Computed values

MACE-MPA-0 (machine-learned potential) run on monoclinic In3Au2SbP4 (space group Cm, no. 8) (remark: doubtful: the cell and its end members may not have kept one structure) finished: mixing enthalpy with respect to C2/m In3Au2Sb5 and C2/m In3Au2P5 = 5.526 meV atom⁻¹